DFT results

1. ThIn (Pbcm): DFT (r2SCAN) formation energy -0.4 eV/atom
2. Y4RhIn3 (P4/mmm): DFT (r2SCAN) formation energy -0.7 eV/atom